First-principles data

TaNb2VS10 (space group Pm)
functional: B1WC
remark: doubtful: it includes the strain energy of another functional's geometry
ΔH<sub>mix</sub> relative to Nb<sub>3</sub>VS<sub>10</sub> (Pm) and Ta<sub>3</sub>VS<sub>10</sub> (Pm): 0.068 meV/atom